First-principles data

Calculations on Ce3UO8 in R-3m with r2SCAN+U yield a bare conduction-electron plasma energy E_p of 0.75 eV, a ħω of the lowest plasmon of 14.18 eV, a solar-weighted absorptance of an optically thick sample of 81 %, a daylight transmittance of a 10 nm film of 87 % and an average imaginary part of the interband relative permittivity (800–2500 nm) of 0.61.

With r²SCAN, we obtain for Ca6MgGa5 in Cmmm a bare conduction-electron plasma energy E_p of 4.77 eV, a minimum unscreened plasma energy over polarizations of 4.06 eV, a ħω of the lowest plasmon of 11.13 eV, a −Re(ε)/Im(ε) at a wavelength of 633 nm of 0.52, a solar-weighted absorptance of an optically thick sample of 34 % and a daylight transmittance of a 10 nm film of 33 %.

With r²SCAN, we obtain for BaLaPd4In2 in P-6m2 a bare conduction-electron plasma energy E_p of 4.54 eV, a minimum unscreened plasma energy over polarizations of 2.60 eV, a ħω of the lowest plasmon of 9.63 eV, a −Re(ε)/Im(ε) at a wavelength of 633 nm of 0.21, a solar-weighted absorptance of an optically thick sample of 40 % and a daylight transmittance of a 10 nm film of 44 %.

Calculations on Zr4PdPt in P4/mcc with r²SCAN yield a bare conduction-electron plasma energy E_p of 2.43 eV, a minimum unscreened plasma energy over polarizations of 2.22 eV, a ħω of the lowest plasmon of 13.29 eV, a −Re(ε)/Im(ε) at a wavelength of 633 nm of 0.28, a solar-weighted absorptance of an optically thick sample of 36 % and a daylight transmittance of a 10 nm film of 23 %.

Calculations on BaAuSn2 in C2/c with r²SCAN yield a bare conduction-electron plasma energy E_p of 3.28 eV, a minimum unscreened plasma energy over polarizations of 2.69 eV, a ħω of the lowest plasmon of 11.27 eV, a solar-weighted absorptance of an optically thick sample of 45 %, a daylight transmittance of a 10 nm film of 23 % and a width of the photon-energy range with hyperbolic dispersion of 0.00 eV.

Calculations on YNi3Sn2 in P-62m with r²SCAN yield a bare conduction-electron plasma energy E_p of 2.65 eV, a minimum unscreened plasma energy over polarizations of 1.92 eV, a ħω of the lowest plasmon of 14.39 eV, a −Re(ε)/Im(ε) at a wavelength of 633 nm of 0.13, a solar-weighted absorptance of an optically thick sample of 43 % and a daylight transmittance of a 10 nm film of 33 %.

With r²SCAN, we obtain for Ba2PtGa in P2_1/m a bare conduction-electron plasma energy E_p of 2.95 eV, a minimum unscreened plasma energy over polarizations of 1.82 eV, a ħω of the lowest plasmon of 8.60 eV, a −Re(ε)/Im(ε) at a wavelength of 633 nm of 0.16, a solar-weighted absorptance of an optically thick sample of 49 % and a daylight transmittance of a 10 nm film of 37 %.

Calculations on AgZn6Ga5 in Pmmm with r²SCAN yield a bare conduction-electron plasma energy E_p of 7.22 eV, a minimum unscreened plasma energy over polarizations of 6.08 eV, a ħω of the lowest plasmon of 13.17 eV, a −Re(ε)/Im(ε) at a wavelength of 633 nm of 0.85, a solar-weighted absorptance of an optically thick sample of 20 % and a daylight transmittance of a 10 nm film of 11 %.

With r²SCAN, we obtain for YScPd6 in P4/mmm a bare conduction-electron plasma energy E_p of 4.54 eV, a ħω of the lowest plasmon of 9.09 eV, a solar-weighted absorptance of an optically thick sample of 49 %, a daylight transmittance of a 10 nm film of 14 %, a width of the photon-energy range with hyperbolic dispersion of 0.00 eV and an average imaginary part of the interband relative permittivity (800–2500 nm) of 7.5.

With r²SCAN, we obtain for Chevrel phase CaMo6Se8 a bare conduction-electron plasma energy E_p of 1.06 eV, a ħω of the lowest plasmon of 20.40 eV, a solar-weighted absorptance of an optically thick sample of 63 %, a daylight transmittance of a 10 nm film of 32 %, a width of the photon-energy range with hyperbolic dispersion of 0.00 eV and an average imaginary part of the interband relative permittivity (800–2500 nm) of 5.7.

With r²SCAN, we obtain for Sc6PdGe2 in P-62m a bare conduction-electron plasma energy E_p of 2.01 eV, a minimum unscreened plasma energy over polarizations of 1.20 eV, a ħω of the lowest plasmon of 14.25 eV, a solar-weighted absorptance of an optically thick sample of 50 %, a daylight transmittance of a 10 nm film of 33 % and a width of the photon-energy range with hyperbolic dispersion of 0.00 eV.

With r²SCAN, we obtain for La4RuPt2 in Pbam a bare conduction-electron plasma energy E_p of 2.45 eV, a minimum unscreened plasma energy over polarizations of 2.40 eV, a ħω of the lowest plasmon of 11.01 eV, a solar-weighted absorptance of an optically thick sample of 47 %, a daylight transmittance of a 10 nm film of 29 % and a width of the photon-energy range with hyperbolic dispersion of 0.00 eV.